DFT results

| crystal | symmetry | functional | calculated smallest direct band-gap energy E_g,dir [eV] |
|---|---|---|---|
| OH2BrCl3 | #8 | HSE06 | 3.47 |